ordered In0.5Ga0.5As0.25Sb0.5P0.25 (No. 6); HSE06; computed VBM–CBM gap 0.23 eV
Ta2WN3 (No. 8); BEEF-vdW; V/N 10.8 Å³/atom
VMo (No. 221), 1 + 1 superlattice; PBEsol; K_0 244 GPa
LiYRhSb (No. 216); r2SCAN; cell length a 6.622 Å; crystallographic density D_x 7.332 g/cm^3; mean nearest-neighbor separation 2.867 Å